First-principles data

At the r2SCAN level, SrCuMn₂O₆ (strontium copper manganese oxide) (space group C2/m) shows a magnetovolume expansion of 3.86 % and a magnetic deformation proxy of 2.13 %. According to PBE, UTa₄Si₃ (uranium tantalum silicide) (space group I4/mcm) has a mean atomic volume of 16.7 Å3/atom. At the HSE06 level, KTaS3 (space group Cc) shows a heat of formation of -1.24 eV atom⁻¹. According to B3LYP, SiTeS (space group I2₁2₁2₁) has a mean atomic volume of 30.9 Å3/atom. At the r²SCAN+U, with Eu²⁺ and U = 5 eV level, EuSnF6 (space group Fm-3m) shows an energy gap E_g including the 4f states at the r2SCAN+U level of 1.50 eV. According to HSE06, BaP₂ (barium phosphide) (space group C2/c) has a calculated direct gap E_g^dir of 1.41 eV. At the r²SCAN+rVV10 level, LaGdI5Br (space group P1) (remark: the magnetic order is undecided) shows a largest local moment of 6.98 μB, a spontaneous magnetization of 0.23 T and an energy by which FM order is favored over the best competing order of 0.0 meV per magnetic atom. According to PBEsol, α-NaFeO2-type SrHfN2 (space group R-3m) (compare: structure) has a V_PBEsol of 13.98 Å3/atom and an E_form at the PBEsol level of -1.494 eV atom⁻¹. At the r2SCAN level, MnSb₂Se₄ (space group C2/m) shows a magnetic moment per atom of 0.00 μ_B/atom. According to r²SCAN+U, Ba₃AgGaGeO₈ (space group Cm) has a magnetic moment per atom of 0.00 μ_B/atom. According to HSEsol, AlSiTe₃ (space group P3̄1m) has a magnetic moment per atom of 0.00 μ_B/atom. At the r2SCAN level, intermetallic In₄PbBi₅ (space group I4̄) shows a heat of formation of -0.02 eV atom⁻¹. At the r2SCAN level, LaTa2O6 (space group Fm-3m) shows a magnetic moment per atom of 0.00 μ_B/atom. At the r²SCAN+U level, AuVF₇ (gold vanadium fluoride) (space group P1) shows a mean atomic volume of 15.0 Å3/atom. At the PBEsol+DMFT at 1200 K with U = 12 eV and J = 1.28 eV level, cubic SrVO₃ (space group Pm3̄m) (u: 12.0, j: 1.28, double counting: following, kelvin: 1200) shows a percentage of magnetic-ion-derived states at the poorer edge of the DMFT gap E_g, reported as 0 if E_g is zero or set by a wide band of 0.0 %. According to PBE, Sr3AsBr3 (space group Pm-3m) has a calculated bandgap energy of 1.57 eV. According to r²SCAN+D4, NH₄SiBr₃ (space group R3m) has a magnetic moment per atom of 0.00 μ_B/atom. According to PBEsol, CsVCl₃ (cesium vanadium chloride) (space group P6₃/mmc) has a W (frontier d-orbital bandwidth) of 2.95 eV, a dominant hopping parameter t for the frontier d bands of 0.587 eV and a variation in orbital energy among the frontier d orbitals of 1.19 eV. At the r2SCAN level, VMoAs2 (space group P63/mmc) shows a bulk modulus of 128 GPa. At the r2SCAN level, Ba₂ScIrO₆ (barium scandium iridium oxide) (space group Fm3̄m) shows a mean atomic volume of 13.5 Å3/atom. According to PBEsol+DMFT at 600 K with a fixed double counting, paramagnetic, CoBe3 (space group Fm-3m) (double counting: fixed, kelvin: 600) has a gap in the paramagnetic DMFT spectral function of 0.0 eV, a correlation-induced mass enhancement calculated with DMFT of 1.3, a Sommerfeld coefficient γ per formula unit from DMFT of 5.3 mJ/(mol K²), a largest long-lived local moment along one axis in paramagnetic DMFT of 0.1 μB and a max. local √⟨m_z²⟩ (DMFT) of 1.22 μB. At the HSE06 level, K₅YO₄ (potassium yttrium oxide) (space group I4̄2m) shows a calculated bandgap energy of 3.81 eV. According to r2SCAN, Na₅Ni₂Sn₅As₆ (sodium nickel tin arsenide) (space group P3m1) has a density of 4.90 g cm⁻³, a ΔE vs. competing phases of 40 meV atom⁻¹, a cohesive energy per atom of 3.04 eV atom⁻¹ and a DOS at the Fermi level of 0.25 per eV per atom. At the r²SCAN+rVV10 level, KEuCl3 (space group R-3) shows a mean atomic volume of 32.4 Å3/atom. At the r2SCAN level, the (001) surface of PaNiOs (space group Imma) (no spin) shows an E_surf of 2.11 J/m². At the HSE06 level, CsZnAs (cesium zinc arsenide) (space group Cmcm) shows a calculated direct gap E_g^dir of 1.73 eV. At the r2SCAN level, intermetallic MgHf (space group Pm3̄m) shows a magnetic moment per atom of 0.00 μ_B/atom. At the PBE level, ZrVSi (zirconium vanadium silicide) (space group Pnma) shows a calculated bandgap energy of 0.00 eV. At the PBE level, Na₃TaS₄ (sodium tantalum sulfide) (space group R3c) shows a bulk modulus of 14 GPa. At the r²SCAN+rVV10 level, Rb₂K₂PdH₄ (rubidium potassium palladium hydride) (space group I4/mmm) shows a magnetic moment per atom of 0.00 μ_B/atom. At the PBE level, LaPtBN (space group P4/nmm) shows a mean atomic volume of 14.6 Å3/atom. According to HSE06, Cs3AuC4 (space group I-4m2) has a mean atomic volume of 31.7 Å3/atom.